iron germanide (Fe3Ge2) in C2/m, #12 by r2SCAN+rVV10 → electronic DOS in a window of about ±0.4 eV centered on the Fermi energy 0.487 states/eV per atom, spin polarization near E_F -12.14 %, largest local magnetic moment (spin contribution) 2.441 Bohr magnetons